Computed values

Formula & System & Method & Remark & v$_{L}$ along c at constant D [km s⁻¹] \\
\hline
wurtzite ZnS with 4.17% Ca on the cation sublattice & no applied stress, one SQS realization with cell contents Zn$_{46}$Ca$_{2}$S$_{48}$ & HSE06 & not checked against measurements & 5.74 \\
wurtzite-structure ZnO with 8.33% cation-site occupancy by scandium and 4.17% charge-compensating metal-site vacancies & no applied stress, one SQS realization with cell contents Zn$_{42}$Sc$_{4}$O$_{48}$ & PBEsol & not checked against measurements & 5.78 \\
(Ca, Ge)-codoped w-GaN with Ca on 4.17% and Ge on 4.17% of cation sites & no applied stress, one SQS realization with cell contents Ga$_{44}$Ca$_{2}$Ge$_{2}$N$_{48}$ & r2SCAN & not checked against measurements & 7.93 \\
wurtzite ZnO with 8.33% Cd on the cation sublattice & (0001) thin film under -1% biaxial strain, one quasirandom Zn$_{44}$Cd$_{4}$O$_{48}$ supercell & LDA & not checked against measurements & 6.54 \\
Na-doped wurtzite Zn$_{0.67}$Mg$_{0.33}$O with 8.33% cation substitution and compensating O vacancies on 4.17% of O sites & no applied stress, one SQS realization with cell contents Zn$_{28}$Mg$_{16}$Na$_{4}$O$_{46}$ & PBEsol & not checked against measurements & 6.27 \\
Na-doped wurtzite ZnO with 8.33% cation substitution and compensating O vacancies on 4.17% of O sites & no applied stress, one SQS realization with cell contents Zn$_{44}$Na$_{4}$O$_{46}$ & r2SCAN+rVV10 & not checked against measurements & 6.01 \\
w-Zn₀.₆₇Mg₀.₃₃O with 4.17% Se on the anion sublattice & zero stress, one Zn₃₂Mg₁₆O₄₆Se₂ special quasirandom structure (SQS) & HSE06 & not checked against measurements & 6.65 \\